Computed values

Calculations on InAg2CaS4 (space group I-42m) with HSEsol yield a computed bandgap of 0.00 eV. Calculations on Zn3CdS4 (space group P3m1) with PET-MAD-S 1.6 (machine-learned potential) yield a mean atomic volume of 20.9 Å³ per atom. With hybrid DFT (HSE06), we obtain for GaZr2N (space group R3m) a computed bandgap of 0.00 eV. Calculations on Zn2SO (space group Pm) with MACE-MPA-0 (machine-learned potential) yield a mean atomic volume of 15.9 Å³ per atom.